Calculated properties

formula  theory  remark  result
gas-phase reaction TaCl4(NHMe) → TaHCl4 + HN=CH2  transition-state theory on ωB97M(2)//PBE0-D3(BJ)  not checked against measurements; the saddle lies below the separated products  log10 of the high-pressure rate constant in s⁻¹ (400 °C) -1.5
the gas-phase reaction InMe2(NiPr2) → InHMe2 + iPrN=CMe2  transition-state theory on ωB97M(2)//PBE0-D3(BJ)  not checked against measurements  log10 of the high-pressure rate constant in s⁻¹ (200 °C) -0.6; log10 of the high-pressure rate constant in s⁻¹ (300 °C) 1.9
gas-phase reaction Y(NMe2)3 → YH(NMe2)2 + MeN=CH2  transition-state theory on CCSD(T)//PBE0-D3(BJ)  not checked against measurements; the saddle lies below the separated products  log10 of the high-pressure rate constant in s⁻¹ (200 °C) -1.5; log10 of the high-pressure rate constant in s⁻¹ (300 °C) 2.1